We ran DFT (PBE) on W3MoSi8 (P2/m) and found that its atomic volume is 13.7 Å^3/atom. We ran DFT (PBE) on HfCo2Cu (P3m1) and found that its net magnetization is 0.82 μB/atom. As measured, AuZn3 (Pm-3n) has a formation enthalpy of -93.8 kJ/mol (298 K). When AuZn3 (R-3m, #166) is calculated with DFT (PBEsol) (remark: doubtful: it includes the strain energy of another functional's geometry), the heat of formation is -0.03 eV/atom. We ran MACE-MPA-0 (machine-learned potential) on Bi2O6Zn (Pmn2_1, #31) (-2.4% axial strain in the [010] direction) and found that its atomic volume is 14.0 Å^3/atom.